{"compound": "Si0.5Ge0.5(100)-p(2×2) (clean, buckled dimers)", "system": "recoil ejection of Si from the surface, kick along the outward normal to the Si atom, which has 3 Si-Ge and 1 Si-Si bonds to the surface and lies 1.55 Å below the highest atom, 1.22 nm² cell at 0 K, one trajectory after a recoil of 9.686 eV", "method": "r2SCAN molecular dynamics", "surface-normal KE of Si (t = 6.72 fs) [eV]": 8.65, "surface-normal KE of Si (t = 14.07 fs) [eV]": 6.71, "surface-normal KE of Si (t = 20.79 fs) [eV]": 5.53, "surface-normal KE of Si (t = 29.3 fs) [eV]": 4.80, "surface-normal KE of Si (t = 38.2 fs) [eV]": 4.13, "surface-normal KE of Si (t = 49.73 fs) [eV]": 3.00}